Simulation summary

r²SCAN predicts that Ca2BN2Br (space group R-3m) (on the lattice of Ca2BN2Cl) has a mean distance to the closest neighbouring atom of 1.951 angstrom and a Br-site bond length averaged over the 6 nearest neighbours of 3.035 angstrom.
r²SCAN predicts that CaNi2Cd (space group R-3m) (on the lattice of BaNi2Cd) has a mean distance to the closest neighbouring atom of 2.648 angstrom and a Ca-site bond length averaged over the 2 nearest neighbours of 2.886 angstrom.
r²SCAN gives Li3Ga (space group Fm-3m) (-3.6% biaxial strain in the (110) plane, other dimensions held) a mean distance to the closest neighbouring atom of 2.644 angstrom, a shortest Ga nearest-neighbour distance of 2.649 angstrom and a longest Ga–neighbour distance in the first coordination sphere of 2.709 angstrom.
r²SCAN predicts that Sc4SbTe4 (space group C2/m) (-3% uniaxial strain along [001], other dimensions held) has a mean distance to the closest neighbouring atom of 2.890 angstrom, a shortest Te nearest-neighbour distance of 2.872 angstrom and a longest Te–neighbour distance in the first coordination sphere of 2.949 angstrom.
r²SCAN gives zincite (ZnO) (+6.75% shear strain between [0001] and [1-100]) a mean distance to the closest neighbouring atom of 1.975 angstrom, a shortest Zn nearest-neighbour distance of 1.975 angstrom and a longest Zn–neighbour distance in the first coordination sphere of 1.983 angstrom.
r²SCAN predicts that TiV2Mn3 (space group P4/mmm) (on the lattice of TiNb2Mn3) (remark: doubtful) has a mean distance to the closest neighbouring atom of 2.592 angstrom and a V-site bond length averaged over the 8 nearest neighbours of 2.589 angstrom.
r²SCAN predicts that In5AlN3P3 (space group P3m1) (+1.8% shear strain between [0001] and [1-100]) has a mean distance to the closest neighbouring atom of 2.220 angstrom, a shortest N nearest-neighbour distance of 1.880 angstrom and a longest N–neighbour distance in the first coordination sphere of 2.273 angstrom.
r²SCAN predicts that ordered AlP0.5Sb0.5 (space group R3m) (-4.5% biaxial strain in the (10-10) plane, other dimensions held) has a mean distance to the closest neighbouring atom of 2.376 angstrom, a shortest P nearest-neighbour distance of 2.299 angstrom and a longest P–neighbour distance in the first coordination sphere of 2.420 angstrom.
r²SCAN predicts that Zr3NbGa2C2 (space group P3m1) (on the lattice of Zr3NbAl2C2) has a mean distance to the closest neighbouring atom of 2.442 angstrom and a Ga-site bond length averaged over the 12 nearest neighbours of 3.127 angstrom.
r²SCAN predicts that cubic perovskite SrSiO3 (-2.4% uniaxial strain along [110], other dimensions held) has a mean distance to the closest neighbouring atom of 1.957 angstrom, a shortest Sr nearest-neighbour distance of 2.528 angstrom and a longest Sr–neighbour distance in the first coordination sphere of 2.590 angstrom.
r²SCAN predicts that TiPd (space group P4/nmm) (on the lattice of TiAg) has a mean distance to the closest neighbouring atom of 2.742 angstrom and a Pd-site bond length averaged over the 12 nearest neighbours of 2.930 angstrom.
HSE06 gives ordered Mg0.5Cd0.5Te0.5S0.5 (space group Pm) (+1.8% shear strain between [001] and [010]) a mean distance to the closest neighbouring atom of 2.574 angstrom, a shortest S nearest-neighbour distance of 2.458 angstrom and a longest S–neighbour distance in the first coordination sphere of 2.696 angstrom.
r²SCAN gives FeSi-type PtAl (+0.75% shear strain between [110] and [001]) a mean distance to the closest neighbouring atom of 2.601 angstrom, a shortest Al nearest-neighbour distance of 2.598 angstrom and a longest Al–neighbour distance in the first coordination sphere of 2.633 angstrom.
r²SCAN gives IrO2 (space group P42/mnm) (+2.25% shear strain between [100] and [001]) a mean distance to the closest neighbouring atom of 1.959 angstrom, a shortest O nearest-neighbour distance of 1.959 angstrom and a longest O–neighbour distance in the first coordination sphere of 1.999 angstrom.
GGA-PBEsol predicts that Zr3Au6Fe2Co (space group C2/m) (on the lattice of Zr3Ir6Fe2Co) has a mean distance to the closest neighbouring atom of 2.719 angstrom and an Au-site bond length averaged over the 12 nearest neighbours of 2.742 angstrom.
r²SCAN gives Hf2SnAs3 (space group P-4m2) (on the lattice of Hf2GeAs3) a mean distance to the closest neighbouring atom of 2.698 angstrom and a Sn-site bond length averaged over the 8 nearest neighbours of 2.779 angstrom.
r²SCAN gives YCu2Al3 (space group P6/mmm) (+1.5% shear strain between [0001] and [11-20]) a mean distance to the closest neighbouring atom of 2.612 angstrom, a shortest Cu nearest-neighbour distance of 2.518 angstrom and a longest Cu–neighbour distance in the first coordination sphere of 2.549 angstrom.
r²SCAN gives SrAcGaO4 (space group I4mm) (on the lattice of SrAcAlO4) a mean distance to the closest neighbouring atom of 2.139 angstrom and a Ga-site bond length averaged over the 5 nearest neighbours of 1.918 angstrom.
r²SCAN predicts that SnPbGe4 (space group Imm2) (+6.75% shear strain between [010] and [100]) has a mean distance to the closest neighbouring atom of 2.548 angstrom, a shortest Sn nearest-neighbour distance of 2.658 angstrom and a longest Sn–neighbour distance in the first coordination sphere of 2.857 angstrom.
r²SCAN predicts that TiTaMg2 (space group P4/mmm) (on the lattice of TiTaIn2) has a mean distance to the closest neighbouring atom of 2.948 angstrom and a Mg-site bond length averaged over the 12 nearest neighbours of 3.002 angstrom.
HSE06 predicts that Sc2GaN3 (space group I4/mmm) (+2% biaxial strain in the (001) plane, other dimensions held) has a mean distance to the closest neighbouring atom of 2.131 angstrom, a shortest Ga nearest-neighbour distance of 2.133 angstrom and a longest Ga–neighbour distance in the first coordination sphere of 2.260 angstrom.
r2SCAN+D3(BJ) gives GeZr4S3Se7 (space group P3m1) (on the lattice of HfZr4S3Se7) a mean distance to the closest neighbouring atom of 2.623 angstrom and a Ge-site bond length averaged over the 6 nearest neighbours of 2.605 angstrom.
r²SCAN predicts that Co2PdSn4 (space group R-3m) (+2.25% biaxial strain in the (0001) plane, other dimensions held) has a mean distance to the closest neighbouring atom of 2.646 angstrom, a shortest Pd nearest-neighbour distance of 2.690 angstrom and a longest Pd–neighbour distance in the first coordination sphere of 2.809 angstrom.
HSE06 gives In2S3 (space group R-3c) (+4.5% shear strain between [0001] and [1-100]) a mean distance to the closest neighbouring atom of 2.549 angstrom, a shortest S nearest-neighbour distance of 2.541 angstrom and a longest S–neighbour distance in the first coordination sphere of 2.764 angstrom.